{"formula": "NiCu2Ru6", "sg": "Immm", "xc": "vdW-DF3-opt1", "remark": "doubtful: it includes the strain energy of another functional's geometry", "ΔH_mix relative to NiCu8 (I4/mmm) and NiRu8 (I4/mmm) [meV per atom]": 50.50}